Simulation summary

At the r2SCAN+rVV10 level, Si(111)-(2×2) with adatoms and rest atoms, originally bare, with an adsorbed HBr density of 3.9 nm⁻² (1.53 nm² cell) (remark: a rebuilt layer, which a real surface needn't reach; from a provisional projection) shows an ICOHP(Br-Si), mean for added Br bonded to 1 Si of -6.09 eV and a mean ICOBI per Br–Si bond, added Br with 1 Si neighbours of 0.90.